{"compound": "cubic gallium phosphide", "system": "H interstitial, charge +1, C3v symmetry, local vibrational mode: the 3rd highest of 4, 2-fold degenerate, in a phonon gap", "method": "r2SCAN", "remark": "less sure, as it changed much with one k-point", "fraction of the mode's kinetic energy localized on the defect's H atom": 0.30, "fraction of the mode's kinetic energy on a P atom 1.42 Å from the defect's H atom": 0.16, "fraction of the mode's kinetic energy on a nearby P atom (largest contribution among 3 such atoms)": 0.08, "squared amplitude of the normalised mass-weighted eigenvector on a nearby P atom (2nd largest value among 3 such atoms)": 0.06, "mode kinetic energy fraction on the 3rd-largest contributor of 3 nearby P atoms": 0.06, "fraction of the mode's kinetic energy on a nearby Ga atom": 0.04}
{"compound": "one adsorbed H atom on the bare (110) surface of InAs", "method": "transition-state theory on PBEsol with r2SCAN+rVV10's prefactor", "remark": "the same calculation in r2SCAN+rVV10 missed its lab check on barriers", "hop frequency per pathway in the second easiest direction at 25 °C [s⁻¹]": 0.0066, "hop frequency per pathway in the second easiest direction at 100 °C [s⁻¹]": 8.2, "hop frequency per pathway in the second easiest direction at 250 °C [s⁻¹]": 30000, "hop frequency per pathway in the second easiest direction at 400 °C [s⁻¹]": 3e+06}